formula; space group; system; functional; result
Sr3FeWO7; I4mm; -; r2SCAN+U; "calculated density 6.27 g cm⁻³; energy above the lowest-energy combination of other phases 62 meV per atom"
trigonal Pt₂Au; P3̄m1, No. 164; (011̄2)-oriented surface; r²SCAN; γ_surf 1.45 J/m2
η-Mo₃Mn₃C; -; -; Meep, on r2SCAN; "dense-line contrast of the mask 92.4 %; reticle-induced offset in best focus between two pitches 9.0 nm"
orthorhombic TaRhP; Pnma, No. 62; -; PBEsol; ΔEf -0.89 eV/atom
monoclinic YInS₃; P2₁/m, No. 11; -; r²SCAN; "a-axis lattice thermal conductivity at 300 K (r2SCAN, phonon BTE) 1.32 W m-1 K-1; component of the lattice thermal conductivity tensor along b at 300 K (DFT-r2SCAN, BTE) 2.28 W m-1 K-1; c-axis κ_lat at 300 K from first-principles Boltzmann transport (r²SCAN) 1.46 W m-1 K-1; phonon mean free path at 50% cumulative lattice thermal conductivity at 300 K (BTE, r2SCAN) 61.7 nm; Tr(κL)/3 of the isotopically pure material at 300 K (BTE, r2SCAN functional) 1.72 W m-1 K-1; four-phonon scattering fraction for heat-carrying modes at 300 K from the Boltzmann transport equation with r2SCAN 29.4 %"
tetragonal Ag₆Zn₇; I4/mmm, No. 139; (112)-oriented surface; PBEsol; γ_surf 1.07 J/m2
Mn2CoB2; P4/mbm; double counting: fixed, bands: r2scan, kelvin: 600, wavelength: 5000; r2SCAN+DMFT at 600 K with a fixed double counting; "paramagnetic gap from the DMFT optics calculation 0.0 eV; reflectivity at 5000 nm (DMFT) 85 %; α_DMFT(λ = 5000 nm) 30.0 per μm; DMFT optical conductivity integrated up to 0.5 eV, normalized to the band-structure value 87 %; DMFT solar absorptance of a flat surface 39.3 %; visible light transmittance of a 10 nm metal film (DMFT) 24 %"
monoclinic SrP₃; C2/m, No. 12; -; TASK; TASK-calculated energy separation between the lowest direct gap and the fundamental gap 0.05 eV
orthorhombic BaGe₂O₅; Cmce, No. 64; -; Boltzmann equation in r2SCAN; "ratio of coherence conductivity κc to total lattice thermal conductivity κL at 300 K (BTE with the r2SCAN functional) 6.62 %; κL anisotropy (max/min) at 300 K from the r²SCAN phonon BTE 2.70; lattice thermal conductivity along the least conductive direction at 300 K (BTE, r2SCAN) 2.49 W m-1 K-1; mean relative phonon linewidth at 300 K (BTE, r2SCAN) 1.72 %; isotropic average of the lattice thermal conductivity tensor at 300 K (Boltzmann transport, r2SCAN meta-GGA) 4.81 W m-1 K-1"
tetragonal MoCr₄; I4/m, No. 87; -; r²SCAN; ΔEf 0.10 eV/atom
cubic Li₃Ir; Fm3̄m, No. 225; -; r²SCAN; cell volume per atom 13.0 Å³ per atom
trigonal K₃ScV₂O₈; P3̄m1, No. 164; -; r²SCAN; ΔEf -2.79 eV/atom